Calculated properties

At the PBEsol ΔSCF on r2SCAN+rVV10 geometries level, a surface In atom (bonded to 4 O, and to O of the adsorbate; 1.1 Å below the adsorbate-free surface's top heavy atom) beside reacted acetic acid (split into C2H3O2 (on In and Zn) and H (on O)) on bare amorphous InGaZnO4 substrate (coverage 0.86 × 10¹⁴ cm⁻²) (remark: its lab check passed, but had no case like this; one small patch, and a learned potential made the glass; its calibration, in a metal, may not carry over; other products may be lower) shows an EB(In 3d5/2) (adsorbate-free surface E_vac = 0, calibrated to one experimental line) of 450.67 eV.

According to RPBE//rev-vdW-DF2, adsorbed CCHCCHCHCC on Ru(10-11) (remark: the same calculation in rev-vdW-DF2 missed its lab check) has a ΔEf [CH4(g)/H2(g) reference] of 8.58 eV.

According to r2SCAN+rVV10, the reaction O-H* + Ru(C6H6)(chd) → O-Ru(C6H6)(chd·H)* (Ru(C6H6)(chd) = (benzene)(1,3-cyclohexadiene)ruthenium) at a full inhibitor layer of acetic acid (bound by AcOH + OH* → C2H3O2* + H2O; 3.4 per nm²), less one molecule per cell, on a-SiO2 slab with 4.1 surface OH per nm² (slab cell with a surface area of 1.45 nm²) (remark: a spectator ligand has slipped on or left its metal; an unconfirmed saddle; one patch of a glass that a learned potential made; the slab has a lower form) has a QTAIM charge of the reacting O atom at the transition state of -1.54 e, a QTAIM charge of the reacting H atom at the transition state of 0.31 e, a QTAIM charge of the reacting Ru atom at the transition state of 0.85 e and a QTAIM charge of the reacting C atom at the transition state of -0.17 e.

According to ωB97M-V//ωB97X-D3(BJ), the reaction BO(OH)(g) → B(OH)(g) + O(g) (remark: not checked against measurements) has a bond dissociation energy at 0 K of 7.63 eV.

According to B2GP-PLYP-D3(BJ)//ωB97X-D3(BJ), the gas-phase dissociative ionization e⁻ + CuF(vtms) → CuF + SiMe3(vinyl)⁺ + 2 e⁻ (vtms: vinyltrimethylsilane) (remark: not checked against measurements) has a thermochemical threshold at 0 K of 11.29 eV.

At the r2SCAN + transition-state theory with a kT/h prefactor level, an O vacancy near the interface of amorphous SiO2 on amorphous InGaZnO4 (model 2) (1.2 Å into the amorphous InGaZnO4 from interface 1, total charge +1, reaction: H in the O vacancy → the vacancy + H on a nearby anion) (remark: one path at one site in one model; not checked against measurements) shows a log10 kf (kf in s⁻¹, ZPE-corrected) at 125 °C of -3.4 and a log10 kf (kf in s⁻¹, ZPE-corrected) at 400 °C of 3.5.

According to transition-state theory on ωB97M(2)//PBE0-D3(BJ), the gas-phase reaction SiHMe(OEt)2 → SiH2Me(OEt) + MeCHO (remark: not checked against measurements) has a log10 of the first-order rate coefficient at the high-pressure limit, in s⁻¹, at 200 °C of -18.4, a log10 of the first-order rate coefficient at the high-pressure limit, in s⁻¹, at 300 °C of -12.9 and a log10 of the first-order rate coefficient at the high-pressure limit, in s⁻¹, at 400 °C of -9.0.

According to r2SCAN+rVV10, the reaction [C2H3O2]* + HfCp2Me2 → Me* + [C2H3O2]Hf(C5H5)2Me* (HfCp2Me2 = bis(cyclopentadienyl)dimethylhafnium) at a full inhibitor layer of acetic acid (bound by AcOH → C2H3O2* + ½ H2; 7.4 per nm²), less one molecule per cell, on bare (110) face of tungsten (slab cell with a surface area of 1.48 nm²) (remark: not checked against measurements; from a constrained structure, not a true saddle) has a transition-state level, with the zero of energy at the separated reactants of 3.33 eV and an energy barrier with respect to the adsorbed state of 3.82 eV.